formula & symmetry & method & result \\
\hline
monoclinic CaV(AsO$_{4}$)$_{2}$ & C2/m, no. 12 & r2SCAN+U & ΔE$_{f}$ -2.10 eV per atom \\
monoclinic FeClO$_{2}$ & P2/c, no. 13 & HSE & calculated minimum direct energy gap 2.17 eV \\
hexagonal ordered Zr$_{0.5}$Ti$_{0.5}$Zn$_{3}$ & P$\bar{6}$m2, no. 187 & r²SCAN & nearest-neighbour spacing d(Zn–Zn) 2.68 Å; shortest Ti–Zn bond length 2.73 Å; shortest Zr–Zn bond length 2.78 Å \\
orthorhombic Ra$_{2}$YMoO$_{6}$ & Immm, no. 71 & r2SCAN+U & radium electric field gradient (V$_{zz}$) -6.50 ×10²¹ V/m²; asymmetry parameter of the electric field gradient at Ra 0.33; yttrium electric field gradient (V$_{zz}$) -1.67 ×10²¹ V/m²; asymmetry parameter of the electric field gradient at Y 0.49; molybdenum electric field gradient (V$_{zz}$) 13.7 ×10²¹ V/m²; asymmetry parameter of the electric field gradient at Mo 0.46 \\
TmRuSi & Pnma & r²SCAN & reflectance (λ = 450 nm) 44 %; reflectance (λ = 550 nm) 46 %; reflectance (λ = 633 nm) 49 %; reflectance (λ = 650 nm) 50 % \\
RuRhPt2 & Cm & r²SCAN & CIELAB lightness L* 91; a* 0.00; yellowness (b*) 2; chroma in the CIE L*a*b* colour space 2 \\
BaMnFeF7 & C2/c & r2SCAN+U & avg. Bader vol. (Ba) 23.3 Å3; avg. Bader vol. (Mn) 10.0 Å3; avg. Bader vol. (Fe) 7.2 Å3; avg. Bader vol. (F) 13.5 Å3 \\
monoclinic C$_{16}$H$_{12}$FeN$_{6}$S$_{4}$ & P2$_{1}$/c, no. 14 & r2SCAN+rVV10 & spin polarization of the current -97 % \\